Within hybrid DFT (HSE06), CrSbO4 in P21/c, no. 14 is found to have a maximum absolute local magnetic moment on Cr (atomic-sphere integration) of 2.46 μB.
Within hybrid DFT (HSE06), SrNi3Rh4O12 in Im-3 is found to have a maximum absolute local magnetic moment on Ni (atomic-sphere integration) of 1.15 μB.
Within hybrid DFT (HSE06), NiW3(PO4)6 in P1, no. 1 is found to have a maximum absolute local magnetic moment on Ni (atomic-sphere integration) of 1.76 μB and a maximum absolute local magnetic moment on W (atomic-sphere integration) of 0.43 μB.
Within hybrid DFT (HSE06), Zn2MnTeO6 in C2/c, no. 15 is found to have a maximum absolute local magnetic moment on Mn (atomic-sphere integration) of 4.21 μB.
Na3GaCr3O8 in R-3m, no. 166 was studied in hybrid DFT (HSE06), where its maximum absolute local magnetic moment on Cr (atomic-sphere integration) equals 2.44 μB.
C12H11Br2CuN3 in P21 was studied in hybrid DFT (HSE06), where its maximum absolute local magnetic moment on Cu (atomic-sphere integration) equals 0.68 μB.
Ca2NiPaO6 in C2/m, no. 12 was studied in hybrid DFT (HSE06), where its maximum absolute local magnetic moment on Ni (atomic-sphere integration) equals 0.92 μB.
Within hybrid DFT (HSE06), Sr2MnHfO6 in P4/mmm, no. 123 is found to have a maximum absolute local magnetic moment on Mn (atomic-sphere integration) of 2.59 μB.
BaCoCm2O5 in Immm, no. 71 was studied in hybrid DFT (HSE06), where its maximum magnitude of the sphere-integrated Cm moment equals 6.39 μB and its maximum absolute local magnetic moment on Co (atomic-sphere integration) equals 2.49 μB.
BaMn2FeSi2O9 in C2 was studied in hybrid DFT (HSE06), where its maximum absolute local magnetic moment on Mn (atomic-sphere integration) equals 4.27 μB, its maximum absolute local magnetic moment on Fe (atomic-sphere integration) equals 3.89 μB and its maximum absolute local magnetic moment on O (atomic-sphere integration) equals 0.17 μB.
Within hybrid DFT (HSE06), K3Cu2FeF9 in P-3m1, no. 164 is found to have a maximum absolute local magnetic moment on Fe (atomic-sphere integration) of 3.39 μB and a maximum absolute local magnetic moment on Cu (atomic-sphere integration) of 0.83 μB.
Within hybrid DFT (HSE06), Ra2MgReO6 in Fm-3m, no. 225 is found to have a maximum absolute local magnetic moment on Re (atomic-sphere integration) of 0.46 μB.